1. half-Heusler MgLiSb: r²SCAN+rVV10 mean atomic volume 24.1 A^3/atom
2. PbTl<sub>2</sub>Br<sub>4</sub> [Pbam, No. 55]: r²SCAN+rVV10 mean atomic volume 35.6 A^3/atom
3. V<sub>2</sub>AgLiCl<sub>6</sub> [R3, No. 146]: r²SCAN+U mean atomic volume 21.1 A^3/atom
4. Al<sub>5</sub>Mg<sub>24</sub> [I-43m, No. 217]: PBEsol mean atomic volume 21.9 A^3/atom